reaction Ni(tmeda)Cl2* → NiCl2* + tmeda* on Al/Ni-terminated NiAl(110) precovered with 7.3 CH3 per nm², 1.64 nm² cell, tmeda: tetramethylethylenediamine by harmonic transition-state theory on rev-vdW-DF2 (remark: this method missed its lab check on clean surfaces' barriers; DFT didn't follow the whole path; may be too fast, as any rise to the separated fragments isn't counted) => log10 of the forward rate coefficient in s⁻¹ at 200 °C 4.9, log10 of the forward rate coefficient in s⁻¹ at 300 °C 6.3, log10 of the forward rate coefficient in s⁻¹ at 400 °C 7.3
Si(100)-(2×1), with one NH2 and one H on each dimer, and every NH2 on the same side of the row, Si atom (bonded to 4 Cl, and to N of the surface) of intact adsorbed SiCl4, coverage 0.85 per nm² by HSE06 ΔSCF on r2SCAN+rVV10 geometries (remark: not checked against measurements; less sure, as electrons probably drifted into a level that the hole pulls down) => ΔBE(Si 2p3/2) vs. gas-phase SiCl4 (reference Si bonded to 4 Cl) -2.61 eV
a-InGaZnO (In:Ga:Zn = 1:3:6), Zn atom (bonded to 4 O; to 5 O without the defect; 2.31 Å from the defect) at an O vacancy holding one H (charge +1; as H on metal; the missing O was bonded to 1 Ga and 3 Zn; nearest metals Ga at 1.8 Å, Zn at 2.0 Å, Zn at 2.3 Å, Zn at 2.8 Å and Ga at 3.4 Å) by HSE06 on r2SCAN geometries (remark: such values missed their lab check; a learned potential made the glass; the sign means little, as η is near 1) => QCC C_Q for Zn-67 -41.4 MHz
elementary step CF3C(O)O* + * → CF2C(O)O* + F* on Rh(100) by optB88-vdW//rev-vdW-DF2 (remark: not checked against measurements) => reaction energy for separately adsorbed reactants and products -0.25 eV
oxygen interstitial defect in amorphous In-Ga-Zn oxide of metal composition In:Ga:Zn = 2:3:1, site hosting a peroxide anion at net defect charge 0, cation–O distances 1.97 Å (Ga), 2.33 and 2.57 Å (both In) for one atom, 2.28 and 2.43 Å (both In) for the other by r2SCAN (remark: a learned potential made the glass; not checked against measurements, and a related check on crystals missed; one site in one model) => trap level E_t − E_v (0/2-) 0.69 eV
alpha-Al2O3 (R-3c), chlorine–zirconium defect pair (Cl(O)–Zr(Al)), charge-state-specific ground-state geometry by HSE06 (remark: the spin is unsure; the supercell may bias an open shell's anisotropy; not checked against measurements) => minimum principal component of the elastic dipole tensor for q = 0 (positive = expansive) 28.8 eV, P_2 (q = 0), elastic dipole tensor eigenvalue with P_1 ≤ P_2 ≤ P_3 (positive for expansion) 41.2 eV, largest eigenvalue of the defect force-dipole tensor at charge 0 (positive when the defect expands the lattice) 48.0 eV
amorphous SiO2 with 4.1 F per nm², etch step (*O)SiF3 + HF(g) + H2O(g) → *OH + H2O(g) + SiF4(g) (HF breaking the last Si-O back bond, with H2O as the proton's relay; once the site has reacted with 1 HF), at the Si that starts bonded to F at 1.56, F at 1.57, F at 1.57 and O at 1.61 Å, whose 1.61 Å bond breaks, 1.45 nm² cell by r2SCAN+rVV10 (remark: one patch of a glass that a learned potential made; one site of one small amorphous model; the saddle may be that of another motion; the surface is metastable, as it has a lower form) => Si-F distance at the transition state (a bond that the reaction forms) 1.65 Å, O-H bond length at the saddle point, shorter of two new bonds 0.97 Å, O-H bond length at the saddle point, longer of two new bonds 1.08 Å, fluorine–hydrogen separation in the transition state for the bond that breaks 1.93 Å, oxygen–hydrogen separation in the transition state for the bond that breaks 1.39 Å, silicon–oxygen separation in the transition state for the bond that breaks 1.85 Å
cleavage of the Ga–O bond by the oxygen atom of NH2OH in a Ga(OH)2(H2O)-OGa(OH)2(H2O) cluster representing Ga2O3 in water, 3 additional explicit water molecules, 1 M etchant, pathway in which the metal first binds the incoming group by r2SCAN-D4/SMD//B3LYP-D4 (remark: this method missed its lab check; the metal has fewer neighbors than in many solids, so may react far more easily than its film; the metal may hold too few waters; ωB97M-V's barriers on metals are below measured ones; forms with a further bridge, which can be much lower, were left out) => maximum Gibbs energy rise from the reactants or any minimum to a later transition state at 25 °C 26.4 kJ mol⁻¹, log10 of the reaction rate per bond in 1/s from the Eyring equation at 25 °C with 1 M etchant 8.2
Al-vacancy defect near the interface of pseudomorphically strained Al0.25Ga0.75N on GaN(0001), in Al0.25Ga0.75N, 6.1 Å from interface 2 (GaN (000-1), N face, against Al0.25Ga0.75N), 4 N neighbours by r2SCAN (remark: one site in one model; the defect moves or rebonds away from this site; the same calculation in HSE06 missed its lab check) => (+3/0) charge transition level above the VBM of GaN 0.09 eV
In replacing P near the interface between pseudomorphic In0.5Ga0.5As and the InP(001) substrate, 8.1 Å from interface 1 on the InP side, site with 4 In neighbors by HSE06 (remark: one site in one model; this method missed its lab check) => (+1/0) charge transition level above the VBM of In0.5Ga0.5As 0.14 eV, E_C − E_t (+1/0, In0.5Ga0.5As) 0.37 eV, (+1/0) charge transition level above the VBM of InP 0.60 eV, E_C − E_t (+1/0, InP) 0.72 eV, (0/-1) charge transition level above the VBM of In0.5Ga0.5As 0.47 eV, E_C − E_t (0/-1, In0.5Ga0.5As) 0.05 eV
gallium zinc oxide (amorphous, 5 Ga per 1 Zn), Ga atom (bonded to 4 O; 3.71 Å from the defect) at interstitial H (charge +1; as a hydroxyl; nearest metals Ga at 2.4 Å, Ga at 2.4 Å, Ga at 2.8 Å, Zn at 2.9 Å and Ga at 3.0 Å) by LAK on r2SCAN geometries (remark: such values missed their lab check; a learned potential made the glass) => nuclear quadrupole coupling constant C_Q of ⁷¹Ga 10.1 MHz
clean Mo(110) surface, C atom (bonded to H and 2 C, and to Mo of the surface; C-C 1.43 to 1.45 Å, C-surface Mo 2.58 Å; one of 2 alike) of intact adsorbed benzotriazole, coverage 0.89 × 10¹⁴ cm⁻² by r2SCAN ΔSCF on r2SCAN+rVV10 geometries (remark: not checked against measurements) => core-level C 1s binding-energy shift (relative to C bonded to H and 2 C in gaseous benzotriazole, a mean over 2 such atoms, after adding the adsorbate-free surface's work function) -1.32 eV, initial-state part of the C 1s shift (relative to C bonded to H and 2 C in gaseous benzotriazole, a mean over 2 such atoms, after adding the adsorbate-free surface's work function) 1.48 eV, final-state (screening) part of the C 1s shift (relative to C bonded to H and 2 C in gaseous benzotriazole, a mean over 2 such atoms, after adding the adsorbate-free surface's work function) -2.80 eV
a-InGaZnO4 (6.9 OH/nm²), band of the antisymmetric C-H stretch of CH3 bonded to C (4 modes per cell) at the reacting site after the step O-AlMe(OiPr)* + H2O → O-Al(OH)(OiPr)* + CH4 (earlier: AlMe2(OiPr) monomer binds at O-H and loses Me as CH4), in-plane cell area of 1.2 nm² by PBEsol (remark: not checked against measurements; one small patch, and a learned potential made the glass; the product may have lower forms; rough, from few k-points) => sum of the two in-plane components of the infrared intensity per cell 39 km/mol
the gas-phase ligand exchange SiH3N(CH3)2 + Ga(CH3)3 → SiH2(CH3)(N(CH3)2) + GaH(CH3)2 by PW6B95-D3(BJ)//ωB97X-D3(BJ) (remark: not checked against measurements) => Δ‡H at 298 K (singlet PES, referenced to separated reactants) 68.5 kJ mol⁻¹
aqueous conversion of [Co(C3H3O4)(H2O)5]²⁺ (octahedral, singlet, ligand bound by 1 carboxyl O, protonated at carboxyl O) to [Co(C3H4O4)(OH)(H2O)4]²⁺ (octahedral, quintet, ligand bound by 1 carboxyl O, protonated at carboxyl O ×2), balanced by liquid water; ligand, in any protonation state: malonate by ωB97M-V/SMD//B3LYP-D4 with no outer waters (remark: not checked against measurements) => ΔG⦵ at 25 °C 39.3 kJ mol⁻¹
monoclinic ZrO2, substitutional molybdenum on the zirconium site (Mo(Zr)), charge +1, spin 1/2, about C1 symmetry, nucleus: O with 1 Mo at 2.09 Å and 3 Zr at 2.19 to 2.34 Å, 2.09 Å from the atom with the most spin by r2SCAN on HSE06 geometries => quadrupolar coupling constant χ of oxygen-17 -2.81 MHz, spin density integrated over the atom's Voronoi cell 0.033 electrons
ordered Hf0.5Zr0.5O2 (Pc), silicon–vacancy defect pair (Si(Hf)–V(Hf)), polar o-phase, Hf/Zr on alternating (001) planes, q = -4, defect point group C1 by RPBE at r2SCAN's lattice => shortest Si–O bond length at the defect 1.591 Å
Ge, nitrogen–oxygen defect pair (N(Ge)–O(i)), at the measured lattice, charge +1, Cs symmetry, local vibrational mode: the 3rd highest of 5, shared by the defect's O and N by RPBE => vibrational wavenumber in the harmonic approximation using a cell with 64 sites and a single k point 406 cm⁻¹
polar orthorhombic (Pca21) ZrO2 with Sc on 6.25% of the cation sites and Mo on 3.12% of the cation sites, stress-free, one quasi-random Zr29Sc2MoO64 cell, lowest unconstrained path found for polarization reversal in 32 formula units by r2SCAN (remark: not checked against measurements) => activation barrier for ferroelectric switching 26.9 meV per formula unit
HfSiO4 (I41/amd), Fe on Hf's site, net spin 7 μB at charge +1 and 6 μB at charge 0, in a metastable form at charge +1 by HISS (remark: the spin is unsure; from an extrapolated curve; such barriers missed their lab check, and real ones can be far lower) => ΔE_b for hole capture, q = 0 (classical, from potential energy curves along the configuration coordinate) 0.07 eV, Marcus barrier height for hole trapping at the defect with charge 0 0.08 eV
hydroxylated bixbyite Y2O3(111) surface with 3.1 bridging OH groups per nm², Cl atom (bonded to 2 Y of the surface) of reacted MoO2Cl2 (split into ClMoO2 (on O and Y) and Cl (on Y)), coverage 0.52 × 10¹⁴ cm⁻² by HSE06 ΔSCF on r2SCAN+rVV10 geometries (remark: its lab check passed, but had no case like this; other products may be lower) => Cl 2p3/2 BE (vs. E_vac of the adsorbate-free surface, one-point calibration to experiment) 201.80 eV
joint attack of HF and H3O⁺ on Si(OH)3-OTi(OH)3 (a cluster representing titanium silicate) that breaks the Si–O bond in water, 1 M pre-complexed etchant, +3 explicit H2O, associative route by LC-ωPBE-D3(BJ)/SMD//B3LYP-D4 (remark: this method missed its lab check; the change with temperature is unreliable; the metal has fewer neighbors than in many solids, so may react far more easily than its film; the metal may hold too few waters; forms with a further bridge, which can be much lower, were left out) => decadic logarithm of the Eyring–Polanyi rate per bond in s⁻¹ at 80 °C with the pre-formed etchant complex at 1 mol dm⁻³ 7.7
monoclinic HfO2 (P21/c), C on O's site next to Sc on Hf's site, charge +1, spin 1, on the O site with 3 Hf at a mean 2.08 Å, about C1 symmetry, nucleus: O with 1 C at 1.32 Å, 1 Sc at 2.19 Å and 2 Hf at 2.32 to 2.76 Å, 1.32 Å from the atom with the most spin by r2SCAN on HSE06 geometries (remark: the ground state is unsure; in a test radical the isotropic part was over 25% off the all-electron value) => ¹⁷O hyperfine coupling (A_xx + A_yy + A_zz)/3 -24.3 MHz, ¹⁷O dipolar hyperfine coupling T (A∥ = a_iso + 2T) 10.7 MHz
indium zinc oxide (amorphous, 1 In per 3 Zn), O atom (bonded to 1 In and 3 Zn; 3.58 Å from the defect) at interstitial H (charge -1; as a hydroxyl; nearest metals Zn at 2.5 Å, In at 2.5 Å, Zn at 2.6 Å, In at 2.7 Å and Zn at 2.7 Å) by r2SCAN (remark: not checked against measurements; a learned potential made the glass; it may ionize in a larger cell; metals trap two of the electrons, and in HSE06 such forms are almost never as stable as charge +1; without the cell's charged background, about 0.2 eV higher per unit of positive charge; with the core hole its sign may differ) => initial-state O 1s core-level binding energy shift relative to the O average in the defect-free film -0.35 eV, O 1s BE shift (initial state only, same atom, defective minus pristine) -0.09 eV
indium zinc oxide (amorphous, 1 In per 2 Zn), Zn atom (with a share of the trapped electrons; neighbours O at 2.00, 2.00 and 2.15 Å; nearest metal Zn at 2.35 Å; 3.92 Å from the defect) at interstitial H (charge -1; as a hydroxyl; nearest metals Zn at 2.2 Å, In at 2.5 Å, Zn at 2.5 Å, Zn at 2.6 Å and Zn at 2.7 Å) by r2SCAN (remark: a learned potential made the glass; it may ionize in a larger cell; metals trap two of the electrons, and in HSE06 such forms are almost never as stable as charge +1; includes a lasting rearrangement of the glass) => Δn_s in the atomic sphere relative to the same atom without the defect 0.09
dissociation of adsorbed AlCl3 into adsorbed AlCl2 and Cl on Al/Sc-terminated Al3Sc(111) with 7.7 preadsorbed Br atoms per nm², in-plane cell area 1.16 nm² by rev-vdW-DF2 (remark: this method missed its lab check on clean surfaces' barriers; the saddle has no imaginary mode on a rigid slab; it binds differently on the clean surface) => E_TS(covered) − E_TS(clean), both relative to the gas phase 2.29 eV
an O vacancy holding one H in amorphous In-Ge oxide (In:Ge = 5:1), mean over sites by r2SCAN + transition-state theory (remark: a learned potential made the glass; not checked against measurements; in r2SCAN it would probably ionise first at some sites) => log10 k_hop(100 °C) in s⁻¹, minimum-E_a H migration between metal cations, defect charge +1 -7.1, log10 k_hop(250 °C) in s⁻¹, minimum-E_a H migration between metal cations, defect charge +1 -1.5, log10 k_hop(400 °C) in s⁻¹, minimum-E_a H migration between metal cations, defect charge +1 1.7
transition state of the gas-phase protolysis MoH2Cp2 + CH3CH(CH3)OH → MoH(CH3CH(CH3)O)Cp2 + H2, on the singlet potential energy surface by ωB97X-D3(BJ) => hydrogen–hydrogen separation in the developing bond 0.95 Å, MBO(H–H) for the bond being formed 0.59
sp²-hybridized amorphous BN, reaction B-N + H2S → B-SH + H-N of one molecule with one B-N bond, lowest value found among bonds of this type by r2SCAN on r2SCAN+rVV10 geometries (remark: the same calculation in r2SCAN+rVV10 missed its lab check on reaction energies; the glass is a bond-switching model) => ΔE_rxn (vs. free molecule + empty glass, negative = favourable) -1.64 eV
the reaction N2H4* → 2 NH2* on Ir(111) precovered with 1.9 hfac per nm², 1.61 nm² cell, hfac: hexafluoroacetylacetonate by harmonic transition-state theory on r2SCAN+rVV10//rev-vdW-DF2 (remark: the same calculation in rev-vdW-DF2 missed its lab check on clean surfaces' barriers; the barrier may be too low, as DFT didn't follow the whole path; any barrier to entering the layer is left out) => decadic logarithm of the reactive sticking coefficient at 300 °C in the absence of blocking by the layer 0.0
a-InGaZnO (In:Ga:Zn = 1:1:4), O atom (bonded to 4 Zn; 3.47 Å from the defect) at an O vacancy (charge 0; the missing O was bonded to 1 In and 2 Zn; nearest metals Zn at 1.6 Å, Zn at 1.7 Å, In at 1.8 Å, Zn at 2.8 Å and In at 3.0 Å) by r2SCAN (remark: such values missed their lab check; a learned potential made the glass) => ¹⁷O quadrupole coupling C_Q (eQV_zz/h) -0.96 MHz, asymmetry η_Q of the quadrupole coupling tensor 0.76
otherwise clean InP(111)A (2×2), reaction Cl* + H* → HCl(g) (recombinative desorption) at two bonded surface atoms (In-Cl and P-H), A = 1.80 nm² per surface cell by rev-vdW-DF2//r2SCAN+rVV10 (remark: not checked against measurements) => net reaction energy to the desorbed, separated products 1.23 eV, E_rxn, adsorbed final state, no desorption 0.92 eV, desorption energy of the volatile product 0.32 eV